Calculated properties

With DFT-r2SCAN, we obtain for WSi$_{2}$ in I4/mmm (C11b lattice, tensile axis [001], 8 GPa isotropic pressure maintained, all other σ$_{ij}$ relaxed, σ and ε taken from the pressurized state) a length of the most stretched W–Si bond at 0% tensile strain of 2.585 Å, a length of the most stretched W–Si bond at 1% tensile strain of 2.612 Å, a length of the most stretched W–Si bond at 2.5% tensile strain of 2.652 Å, a length of the most stretched W–Si bond at 5% tensile strain of 2.722 Å and a length of the most stretched W–Si bond at 7.5% tensile strain of 2.793 Å.